LaRhSi2 (space group Cmcm), +2% uniaxial strain along [010] by r2SCAN → V/N 19.4 A^3/atom